| Compound | Symmetry | Case | Functional | Result |
|---|---|---|---|---|
| indium gallium aluminum phosphide In₄GaAlP₆ | Cm | - | DFT (PBEsol) | mh* (harmonic average over directions) 0.175 mₑ; G_VRH 36.52 GPa; aggregate Young's modulus Y (VRH) 93.82 GPa |
| lead titanium oxide PbTiO₃ | R3m | -1% strain applied along the [0001] axis | DFT (PBEsol) | E_strain 0.802 meV atom⁻¹; uniaxial stress (tension positive) -1.844 GPa |